Calculated properties

K2SnSeS [Pnma] by r2SCAN -> magnetization M 0.00 μ_B/atom
CrVO3 [R-3], transition: Néel by r2SCAN+U fit to orders -> Weiss constant from a fit to ordered spin states -53 K, spin-wave bandwidth (total-energy mapping method) 58 meV, magnon velocity from energy mapping 7.2 km s⁻¹
LiAgS [Cmc2_1] by r2SCAN -> crystallographic density Dx 3.52 g cm⁻³, E_coh 3.21 eV/atom
Y2MnCo3 [Pmna] by r2SCAN -> magnetization M 1.04 μ_B/atom
Dy6Nb5S16 [Cm] by r2SCAN -> volume 19.3 A^3/atom
HfMoAs [Pnma] by r2SCAN -> ΔEf -0.63 eV/atom
BaMnFe3O7 [P2_1] by r2SCAN+U -> volume 13.3 A^3/atom
Zr2AsO2 [P6_3/mmc] by PBE -> volume 15.1 A^3/atom
LiBe2AlS4 [Pc] by PBE -> magnetization M 0.00 μ_B/atom
MgAuGa [F-43m] by r2SCAN -> K0 80 GPa
VO2(M1) by r2SCAN+U+rVV10 fit to orders, mean field -> mean-field estimate of the Curie point from Jij fitted to spin-configuration energies 107 K
Li2RhCdSn [R3m] by r2SCAN+rVV10 -> ΔEf -0.40 eV/atom
double perovskite Sr2CrMoO6 [Fm-3m], transition: Curie by PBE linear response -> θCW (linear response) 595 K, magnon bandwidth from linear-response theory 194 meV
Hf2F [R-3m] by r2SCAN+rVV10 -> crystallographic density Dx 11.59 g cm⁻³, E_coh 6.34 eV/atom, electronic density of states at the Fermi level N(EF) 0.416 per eV per atom
infinite-layer SrCuO2 [P4/mmm] by PBE -> volume 13.6 A^3/atom
Ti6AlSnH2 [Fm-3m] by r2SCAN -> ΔEf -0.41 eV/atom